crystal, method, remark, result
"interface between crystalline TiC and a-ZrO2, interfacial oxygen 4.5 nm⁻²", r2SCAN with HSE06 band edges, a learned potential made the glass; doubtful, Schottky barrier height for holes 4.411 eV
"interface between crystalline Ta3MoN4 and a-ZrO2, interfacial oxygen 2 nm⁻²", r2SCAN with HSE06 band edges, a learned potential made the glass; doubtful, Schottky barrier height for holes 2.874 eV
crystalline Rh3Mo on amorphous Al2O3 with 2 O/nm² between them, r2SCAN with HSE06 band edges, a learned potential made the glass; doubtful, Schottky barrier height for holes 3.41 eV
interface between crystalline Mo3NbN4 and a-Al2O3, r2SCAN with HSE06 band edges, a learned potential made the glass; doubtful, Schottky barrier height for holes 4.582 eV
a-Si0.7Ho0.3O1.85/GaN insulator-semiconductor interface, r2SCAN with hybrid band edges, a learned potential made the glass; 4f levels left out, valence band step from Si0.7Ho0.3O1.85 to GaN 1.453 eV
a-Be0.9Ta0.1O1.15/4H-SiC insulator-semiconductor interface, r2SCAN with hybrid band edges, a learned potential made the glass, valence band step from Be0.9Ta0.1O1.15 to 4H-SiC 2.656 eV
a-Ho0.7Ta0.3O1.8/GaN insulator-semiconductor interface, r2SCAN with hybrid band edges, a learned potential made the glass; 4f levels left out, valence band step from Ho0.7Ta0.3O1.8 to GaN 1.097 eV
interface between Os3Nb and a-HfO2, r2SCAN with HSE06 band edges, a learned potential made the glass; doubtful, Schottky barrier height for holes 3.648 eV
crystalline VN on amorphous HfO2 with 4.5 O/nm² between them, r2SCAN with HSE06 band edges, a learned potential made the glass; doubtful, Schottky barrier height for holes 2.695 eV
a-B0.8Dy0.2O1.5/4H-SiC insulator-semiconductor interface, r2SCAN with hybrid band edges, a learned potential made the glass; 4f levels left out, valence band step from B0.8Dy0.2O1.5 to 4H-SiC 3.09 eV
a-Si0.8Al0.2N1.27/GaN insulator-semiconductor interface, r2SCAN with hybrid band edges, a learned potential made the glass, valence band step from Si0.8Al0.2N1.27 to GaN 0.038 eV
interface between Hf3Cu and a-ZrO2, r2SCAN with HSE06 band edges, a learned potential made the glass; doubtful, Schottky barrier height for holes 4.233 eV
BiOI monolayer supported on NbN(100), r2SCAN+rVV10 with HSE06 band edges, "this method failed a lab check: a barrier's change between two contacts, against spectra", Schottky barrier height for holes 2.841 eV
crystalline Ti3V on amorphous HfO2, r2SCAN with HSE06 band edges, a learned potential made the glass; doubtful, Schottky barrier height for holes 4.416 eV
a-Al2O3/GaSb(100) insulator-semiconductor interface, r2SCAN with dielectric-dependent hybrid r2SCAN band edges, a learned potential made the glass; this method failed its lab check, valence band step from Al2O3 to GaSb 4.93 eV; barrier from the valence band of GaSb to the conduction band of Al2O3 2.44 eV
amorphous Si1O1.71N0.19 on GaN, r2SCAN with hybrid band edges, a learned potential made the glass, valence band step from Si1O1.71N0.19 to GaN 1.538 eV
Ta3V on amorphous ZrO2, r2SCAN with HSE06 band edges, a learned potential made the glass; doubtful, Schottky barrier height for holes 3.86 eV
a-Hf0.8Be0.2O1.8/4H-SiC insulator-semiconductor interface, r2SCAN with hybrid band edges, a learned potential made the glass, valence band step from Hf0.8Be0.2O1.8 to 4H-SiC 2.092 eV
interface between Ga3Ir and a-HfSiO4, r2SCAN with HSE06 band edges, a learned potential made the glass; doubtful, Schottky barrier height for holes 4.519 eV
amorphous Si0.8Zr0.2O1.45N0.36 on GaN, r2SCAN with hybrid band edges, a learned potential made the glass, valence band step from Si0.8Zr0.2O1.45N0.36 to GaN 0.565 eV
a-B0.7La0.3O1.09N0.27/GaN insulator-semiconductor interface, r2SCAN with hybrid band edges, a learned potential made the glass, valence band step from B0.7La0.3O1.09N0.27 to GaN 0.323 eV
amorphous Si0.6Sr0.4O1.6 on GaN, r2SCAN with hybrid band edges, a learned potential made the glass, valence band step from Si0.6Sr0.4O1.6 to GaN 1.912 eV
largely disordered Tl on amorphous HfO2 with 7 O/nm² between them, r2SCAN with HSE06 band edges, a learned potential made the glass; doubtful, Schottky barrier height for holes 2.487 eV
"interface between crystalline WAlN2 and a-HfO2, interfacial oxygen 4.5 nm⁻²", r2SCAN with HSE06 band edges, a learned potential made the glass; doubtful, Schottky barrier height for holes 3.80 eV